r2SCAN+rVV10 predicts that Au1 Cl2 I2 Tl1 in C2/c has a field gradient Vzz (Au) of -7.98 ×10²¹ V/m², a field gradient's asymmetry (Au) of 0.81, a quadrupole coupling size (Au) of 106 MHz and a highest NQR line (Au) of 58.3 MHz.
r2SCAN+rVV10 gives La4C2S in C2/m a volume of 25.6 Å³/atom.
r2SCAN predicts that Li4GaIrO6 in C2 has a field gradient Vzz (Ir) of 18.9 ×10²¹ V/m² and a field gradient's asymmetry (Ir) of 0.07.
r2SCAN predicts that Al3 Au3 Mn2 in P6_3/mcm has a quadrupole coupling size (Au) of 285 MHz and a highest NQR line (Au) of 150 MHz.